HSE06 run on am-InGaZnO4, O vacancy holding one H (charge 0; as H on metal; the missing O was bonded to 3 In and 1 Ga; nearest metals Ga at 1.7 Å, In at 2.0 Å, In at 2.3 Å, In at 2.5 Å and Ga at 3.4 Å) (remark: not checked against measurements; a learned potential made the glass) finished: energy relative to the average of the two neighboring charge states (positive if this form is never stable) = 1.23 eV
HSE06 run on amorphous Ga-Zn mixed oxide with a molar Ga-to-Zn ratio of 5:1, O vacancy (charge +1; the missing O was bonded to 2 Ga and 1 Zn; nearest metals Ga at 1.8 Å, Ga at 2.1 Å, Zn at 2.4 Å, Ga at 2.8 Å and Ga at 3.2 Å) (remark: not checked against measurements; a learned potential made the glass) finished: energy relative to the average of the two neighboring charge states (positive if this form is never stable) = 0.66 eV
HSE06 run on amorphous In-Ga mixed oxide with a molar In-to-Ga ratio of 1:1, O vacancy holding one H (charge 0; as H on metal; the missing O was bonded to 3 Ga; nearest metals Ga at 1.8 Å, In at 2.0 Å, Ga at 2.7 Å, Ga at 3.3 Å and Ga at 3.4 Å) (remark: not checked against measurements; a learned potential made the glass) finished: energy relative to the average of the two neighboring charge states (positive if this form is never stable) = 1.61 eV
HSE06 run on amorphous Ga-Zn oxide (Ga:Zn = 1:1), O vacancy holding one H (charge 0; as H on metal; the missing O was bonded to 1 Ga and 3 Zn; nearest metals Ga at 1.9 Å, Zn at 2.4 Å, Zn at 2.6 Å, Ga at 2.8 Å and Zn at 2.9 Å) (remark: not checked against measurements; a learned potential made the glass) finished: energy relative to the average of the two neighboring charge states (positive if this form is never stable) = 1.72 eV
HSE06 run on amorphous Ga2O3, O vacancy (charge +1; the missing O was bonded to 3 Ga; nearest metals Ga at 1.9 Å, Ga at 2.4 Å, Ga at 3.0 Å, Ga at 3.2 Å and Ga at 3.7 Å) (remark: not checked against measurements; a learned potential made the glass) finished: energy relative to the average of the two neighboring charge states (positive if this form is never stable) = 0.45 eV
HSE06 run on amorphous Ga-Zn mixed oxide with a molar Ga-to-Zn ratio of 1:5, O vacancy holding one H (charge 0; as H on metal; the missing O was bonded to 1 Ga and 3 Zn; nearest metals Ga at 1.7 Å, Zn at 2.1 Å, Zn at 2.1 Å, Zn at 2.5 Å and Ga at 3.2 Å) (remark: not checked against measurements; a learned potential made the glass) finished: energy relative to the average of the two neighboring charge states (positive if this form is never stable) = 1.44 eV
HSE06 run on amorphous In-Zn mixed oxide with a molar In-to-Zn ratio of 1:5, O vacancy (charge +1; the missing O was bonded to 3 In; nearest metals In at 1.9 Å, In at 2.2 Å, In at 2.9 Å, Zn at 3.1 Å and Zn at 3.2 Å) (remark: not checked against measurements; a learned potential made the glass; it may ionize in a larger cell) finished: energy relative to the average of the two neighboring charge states (positive if this form is never stable) = 0.50 eV
HSE06 run on amorphous InGaZnO_x (In/Ga/Zn molar ratio 1/2/1), O vacancy (charge +1; the missing O was bonded to 2 Ga and 1 Zn; nearest metals Zn at 1.8 Å, Ga at 1.9 Å, Ga at 2.3 Å, Ga at 2.9 Å and Ga at 3.6 Å) (remark: not checked against measurements; a learned potential made the glass) finished: energy relative to the average of the two neighboring charge states (positive if this form is never stable) = 0.42 eV
HSE06 run on amorphous In-Ga-Zn oxide (In:Ga:Zn = 1:3:6), O vacancy (charge +1; the missing O was bonded to 1 In, 1 Ga and 2 Zn; nearest metals Ga at 1.9 Å, Zn at 2.0 Å, Zn at 2.3 Å, In at 2.8 Å and Ga at 3.5 Å) (remark: not checked against measurements; a learned potential made the glass) finished: energy relative to the average of the two neighboring charge states (positive if this form is never stable) = 1.51 eV
HSE06 run on amorphous In-Ga-Zn oxide (In:Ga:Zn = 1:1:2), O vacancy (charge +1; the missing O was bonded to 2 In and 2 Zn; nearest metals In at 2.0 Å, Zn at 2.0 Å, In at 2.5 Å, Zn at 2.6 Å and Zn at 3.5 Å) (remark: not checked against measurements; a learned potential made the glass) finished: energy relative to the average of the two neighboring charge states (positive if this form is never stable) = 0.35 eV
HSE06 run on amorphous In-Ga mixed oxide with a molar In-to-Ga ratio of 1:5, O vacancy (charge +1; the missing O was bonded to 1 In and 2 Ga; nearest metals Ga at 1.6 Å, Ga at 1.7 Å, In at 2.6 Å, Ga at 3.3 Å and In at 3.7 Å) (remark: not checked against measurements; a learned potential made the glass) finished: energy relative to the average of the two neighboring charge states (positive if this form is never stable) = 1.36 eV
HSE06 run on amorphous In-Zn oxide (In:Zn = 2:1), O vacancy (charge +1; the missing O was bonded to 4 In; nearest metals In at 1.7 Å, In at 2.4 Å, In at 2.5 Å, In at 2.8 Å and Zn at 3.6 Å) (remark: not checked against measurements; a learned potential made the glass; it may ionize in a larger cell) finished: energy relative to the average of the two neighboring charge states (positive if this form is never stable) = 1.33 eV
HSE06 run on amorphous InGaZnO_x (In/Ga/Zn molar ratio 3/2/1), O vacancy (charge +1; the missing O was bonded to 1 In, 1 Ga and 1 Zn; nearest metals Ga at 1.9 Å, Zn at 2.5 Å, In at 2.6 Å, In at 3.1 Å and Ga at 3.4 Å) (remark: not checked against measurements; a learned potential made the glass; it may ionize in a larger cell) finished: energy relative to the average of the two neighboring charge states (positive if this form is never stable) = 0.17 eV
HSE06 run on amorphous InGaZnO_x (In/Ga/Zn molar ratio 2/1/1), O vacancy (charge +1; the missing O was bonded to 1 In, 1 Ga and 1 Zn; nearest metals Ga at 1.8 Å, In at 2.3 Å, Zn at 2.6 Å, Ga at 3.4 Å and Zn at 3.5 Å) (remark: not checked against measurements; a learned potential made the glass; it may ionize in a larger cell) finished: energy relative to the average of the two neighboring charge states (positive if this form is never stable) = 0.80 eV
HSE06 run on amorphous In-Zn mixed oxide with a molar In-to-Zn ratio of 1:2, O vacancy holding two H (charge +1; as two H on metals; the missing O was bonded to 2 In and 2 Zn; nearest metals Zn at 1.9 Å, In at 2.1 Å, In at 2.3 Å, Zn at 3.0 Å and Zn at 3.4 Å) (remark: not checked against measurements; a learned potential made the glass) finished: energy relative to the average of the two neighboring charge states (positive if this form is never stable) = 1.90 eV
HSE06 run on amorphous In-Ga mixed oxide with a molar In-to-Ga ratio of 3:1, O vacancy (charge +1; the missing O was bonded to 3 In and 1 Ga; nearest metals Ga at 1.8 Å, In at 2.3 Å, In at 2.4 Å, In at 3.2 Å and In at 3.7 Å) (remark: not checked against measurements; a learned potential made the glass; it may ionize in a larger cell) finished: energy relative to the average of the two neighboring charge states (positive if this form is never stable) = 0.82 eV
HSE06 run on amorphous InGaZnO_x (In/Ga/Zn molar ratio 1/3/2), O vacancy (charge +1; the missing O was bonded to 1 Ga and 3 Zn; nearest metals Zn at 1.4 Å, Ga at 1.6 Å, Ga at 3.2 Å, Zn at 3.2 Å and Ga at 3.6 Å) (remark: not checked against measurements; a learned potential made the glass) finished: energy relative to the average of the two neighboring charge states (positive if this form is never stable) = 0.98 eV
HSE06 run on amorphous Ga-Zn mixed oxide with a molar Ga-to-Zn ratio of 2:1, O vacancy holding one H (charge 0; as H on metal; the missing O was bonded to 2 Ga and 1 Zn; nearest metals Ga at 1.6 Å, Ga at 1.8 Å, Zn at 2.1 Å, Ga at 3.2 Å and Ga at 3.3 Å) (remark: not checked against measurements; a learned potential made the glass) finished: energy relative to the average of the two neighboring charge states (positive if this form is never stable) = 1.12 eV